RPBE ΔSCF on r2SCAN+rVV10 geometries run on bare cubic TaN(100), distorted, Ta atom (bonded to 5 Cl, and to N and 2 Ta of the surface) of intact adsorbed TaCl5, coverage 0.65 per nm² (remark: not checked against measurements; the thin slab distorts; the surface is metastable, as it has a lower form; the slab is probably too thin, so it may be 0.4 eV off; less sure for a transition metal in a compound) finished: XPS chemical shift of Ta 4f7/2 vs. Ta bonded to 5 Cl in TaCl5(g) (adsorbate-free surface work function added) = -6.51 eV